First-principles data

MnNiZn2 (P4/mmm), (110)-oriented surface, 7.4 Å thin film by LDA => surface energy 2.05 J/m2
Ta2O5 (Pmmn), (100) surface, 9.6 Å film by PBE (remark: doubtful: it includes the strain energy of another functional's geometry) => surface energy 0.67 J/m2
Sc2O3 (C2/m), (100)-oriented surface, 11.3 Å thin film by PBEsol => surface energy 1.01 J/m2
CoNiSi (Pmn21), (100) surface, 3.7 Å film by PBE => surface energy 2.15 J/m2
B2 TiCo (Pm-3m), (110)-oriented surface, 8.4 Å thin film by PBE => surface energy 1.83 J/m2
fcc Cu, (110)-oriented surface, 3.8 Å thin film by LDA (VWN) (remark: doubtful: it includes the strain energy of another functional's geometry) => surface energy 2.11 J/m2 [experiment: Cu (Fm-3m): mean surface energy 1.6 J/m² (just below melting point, approximate)]
Y2Al3As2 (C2/m), (001)-oriented surface, 7.0 Å thin film by PBEsol => surface energy 0.71 J/m2
PdPb2 (I4/mcm), (101) surface, 4.4 Å film by PBEsol => surface energy 0.65 J/m2